Computed values

With GGA-PBEsol, we obtain for neutral C on the N site in Hf5CN4 in I4/m, no. 87 (30-atom simulation cell) a DOS near E_F (about ±0.4 eV) of 0.249 states/eV per atom.
With r²SCAN+rVV10, we obtain for a neutral Si vacancy (site 2 of 2) in Pd6GeSi2 in P3, no. 143 (27-atom simulation cell) a DOS near E_F (about ±0.4 eV) of 0.333 states/eV per atom.
Calculations on a neutral N vacancy (next to 5 Hf and 1 Ti) in hafnium titanium nitride Hf3TiN4 in Pmm2, no. 25 (32-atom simulation cell) with GGA-PBE yield a DOS near E_F (about ±0.4 eV) of 0.337 states/eV per atom.
Calculations on CdPd5Au3In3Sn3 in P3, no. 143 (middle pair) with GGA-PBEsol yield a DOS near E_F (about ±0.4 eV) of 0.336 states/eV per atom.
Calculations on Pt4Ag4Mg3Pb in Pmm2 with LDA yield a DOS near E_F (about ±0.4 eV) of 0.369 states/eV per atom.
Calculations on inverse Heusler Mn2RuSi with GGA-PBEsol (remark: doubtful) yield a DOS near E_F (about ±0.4 eV) of 0.473 states/eV per atom and a largest single-site spin moment (m_max) of 2.462 Bohr magnetons.
Calculations on a neutral interstitial N atom in Ti-Mo-Al compound TiMoAl6 in C2/m, no. 12 (24-atom simulation cell) with GGA-PBE yield a DOS near E_F (about ±0.4 eV) of 0.362 states/eV per atom.
Calculations on TaSiC2 in P63mc, no. 186 with GGA-PBE yield a DOS near E_F (about ±0.4 eV) of 0.346 states/eV per atom.